{"formula": "rhombohedral SrAg4P2", "sg": "R-3m", "xc": "DFT-PBEsol", "volume [A^3/atom]": 19.0}